Simulation summary

TaNb2C3 (space group Immm, #71) / PBE / D(E) averaged from about 0.2 eV below to about 0.2 eV above EF 0.339 states/eV per atom
Bi5Sb3Se12 (space group Pm, #6) / r2SCAN / lattice parameter a 11.62 Å / b 4.089 Å / unit-cell parameter c 12.39 Å / D_calc 6.648 g/cc / average nearest-neighbor distance ⟨dNN⟩ 2.721 Å / β angle of the conventional unit cell 90.12 degrees
La2PtAlSn2 (space group Imm2, #44), (001) in-plane biaxial strain of +2.4%, no out-of-plane cell relaxation / SevenNet-l3i5 (machine-learned potential) / strain energy Es 13.01 meV atom⁻¹ / mean in-plane normal stress in the tension-positive convention 3.079 GPa
Nb6As5P (space group C2, #5) / PBEsol / E_form -0.8 eV atom⁻¹
In4TeSeS2 (space group Pm, #6) / PBEsol / hole effective mass mh* harmonically averaged over directions 0.359 m₀
Sn4S3SeTe4 (space group P3m1, #156), strained +3.6% in shear between [11-20] and [1-100] / revPBE+D3(BJ) (remark: doubtful: the average over energy may be far from the value at the Fermi level itself, and can even change the other way) / D(E) averaged from about 0.4 eV below to about 0.4 eV above EF 0.395 states/eV per atom
GaAl7P8 (space group R3m) / PBEsol / atomic volume 20 Å³ per atom
KZn4BiO3 (space group P-6m2) / MACE-MPA-0 (machine-learned potential) / B0 44 GPa